First-principles data

| formula | space group | theory | remark | softest optical mode frequency at q = 0 (negative if unstable) [cm-1] |
|---|---|---|---|---|
| AgCu8 | I4/mmm | EAM (force field) | - | 50.22 |
| Cr2HgN | Pmmn | DFT (PBEsol) | - | 53.73 |
| C14H4S12 | P-1 | rVV10 | - | 43.75 |
| CaPt2AlSi | P4/nmm | DFT (PBEsol) | - | 57.64 |
| Ga5NAs4 | Imm2 | GFN1-xTB (tight binding) | - | 53.39 |
| Mn2Fe3Pt2Ni | Pmm2 | SevenNet-0 (machine-learned potential) | not the ground state; doubtful: it relaxed to a cell whose proportions differ from the given one's by over 8% | -48.45 |
| MnIr4Al5 | P4/mmm | SevenNet-0 (machine-learned potential) | - | 34.88 |
| ScGaN2 | R-3m | DFT (PBEsol) | - | 134.7 |
| Rb2TeCl4Br2 | I4/mmm | PET-OMat-S+D3(BJ) (machine-learned potential) | - | -32.29 |
| Mg3S2Te | Immm | DFT (PBEsol) | - | 74.82 |
| ZnCdP8 | P-1 | PET-MAD-S 1.6 (machine-learned potential) | - | -41.09 |
| ZrIr2Si | Cmcm | PET-OMat-S (machine-learned potential) | - | 74.82 |